Q: What does r2SCAN+rVV10//rev-vdW-DF2 give for the surface reaction NH2(a) → NH(a) + H(a) on Mo(110) at a pre-existing NH coverage of 12.5 nm⁻² (1.12 nm² cell) (remark: the same calculation in rev-vdW-DF2 missed its lab check on clean surfaces' barriers; the layer rearranges into a higher form than its reference, and a lower one may exist; the barrier may be too high, as the path starts above the reactants' lowest state)?
A: The activation barrier for the back reaction starting from separately adsorbed products is 1.47 eV.